Calculated properties

At the HISS level, the V$_\text{C}$–Ge$_\text{C}$ center in C [Fd$\bar{3}$m] (total magnetic moment 1 μB for q = +1 and 2 μB for q = 0) (remark: this method missed its lab check) shows a (0/1+) level relative to the valence band maximum of 0.38 eV and a (0/1+) level's depth below the conduction band minimum of 5.64 eV.

At the dielectric-dependent range-separated hybrid r²SCAN level, an adatom of Pd on free-standing monolayer 1T-HfS2 (remark: depends on the cell's size; such values missed their lab check) shows a (1+/2+) level relative to the valence band maximum of 0.28 eV, a (1+/2+) level's depth below the conduction band minimum of 2.77 eV and an ε(+2/+1) − E$_{vac}$ of -7.21 eV.

At the DD-RSH-CAM level, a Mg$_\text{i}$ center in BN [F$\bar{4}$3m] (remark: a lower state may be missing; this method missed its lab check) shows a (1+/2+) level relative to the valence band maximum of 4.09 eV, a (1+/2+) level's depth below the conduction band minimum of 2.45 eV, a (0/1+) level relative to the valence band maximum of 4.77 eV and a (0/1+) level's depth below the conduction band minimum of 1.77 eV.

At the r²SCAN with HSE06 band edges level, a Ca$_\text{Zr}$ center in monoclinic O$_{2}$Zr [P2$_{1}$/c] (remark: the host's gap may be too narrow; the carriers probably lie mostly on the host's atoms) shows a (2−/0) level relative to the valence band maximum of 1.17 eV and a (2−/0) level's depth below the conduction band minimum of 4.04 eV.

According to DFT-HSE06, interstitial Na in monoclinic HfO2 [P21/c] (remark: a lower state may be missing; the carriers may be the host's own; the host's gap may be too narrow; this method missed its lab check) has a (0/1+) level relative to the valence band maximum of 5.42 eV and a (0/1+) level's depth below the conduction band minimum of 0.26 eV.

At the DD-r²SCAN level, a Ti$_\text{i}$ center in Ge (total magnetic moment 2 μB for q = +2 and 3 μB for q = +1) shows a (1+/2+) level relative to the valence band maximum of 0.05 eV and a (1+/2+) level's depth below the conduction band minimum of 0.65 eV.

At the r²SCAN+rVV10 with HSE06 band edges level, a Ru$_\text{i}$ center in wurtzite CdS (remark: a lower state may be missing; less sure for a partly filled d or f shell; a charge may not be stable; an unsure finite-size correction) shows a (2+/3+) level relative to the valence band maximum of 0.00 eV and a (2+/3+) level's depth below the conduction band minimum of 2.23 eV.

According to DFT-HSE06, W on Ga's site in zinc-blende GaAs [F-43m] (remark: spin-orbit coupling matters here, and is left out; less sure for a partly filled d or f shell; a charge may not be stable) has a (1−/0) level relative to the valence band maximum of 1.31 eV and a (1−/0) level's depth below the conduction band minimum of 0.04 eV.

At the DD-RSH-CAM level, a W$_\text{i}$ center in B$_{4}$C [Cm] (remark: a lower state may be missing; spin-orbit coupling matters here, and is left out; less sure for a partly filled d or f shell; a charge may not be stable; this method missed its lab check) shows a (1+/2+) level relative to the valence band maximum of 1.60 eV, a (1+/2+) level's depth below the conduction band minimum of 2.41 eV, a (0/1+) level relative to the valence band maximum of 1.66 eV, a (0/1+) level's depth below the conduction band minimum of 2.36 eV, a (3−/2−) level relative to the valence band maximum of 3.79 eV and a (3−/2−) level's depth below the conduction band minimum of 0.22 eV.

According to dielectric-dependent range-separated hybrid r²SCAN, Pt on W's site in free-standing monolayer 2H-WSe2 (remark: such values missed their lab check) has a (0/1+) level relative to the valence band maximum of 0.60 eV, a (0/1+) level's depth below the conduction band minimum of 1.98 eV, an ε(+1/0) − E$_{vac}$ of -5.17 eV, a (1−/0) level relative to the valence band maximum of 1.64 eV, a (1−/0) level's depth below the conduction band minimum of 0.93 eV and an ε(0/-1) − E$_{vac}$ of -4.12 eV.

According to DD-RSH-CAM, an In$_\text{Pb}$ center in tetragonal O$_{3}$PbTi [P4mm] (remark: this method missed its lab check) has a (1−/1+) level relative to the valence band maximum of 2.33 eV and a (1−/1+) level's depth below the conduction band minimum of 1.55 eV.

According to DD-r²SCAN, the Mg$_\text{Al}$–B$_\text{Al}$ center in AlN (ground-state structure at each charge state q) (remark: its two charges lie on unlike sites or axes; not checked against measurements) has a (1−/0) level relative to the valence band maximum of 1.92 eV, a dε(0/-1)/dP, referenced to the VBM of -35 meV/GPa and a pressure coefficient of the (0/-1) transition level relative to the conduction band, as depth below the CBM of 79 meV/GPa.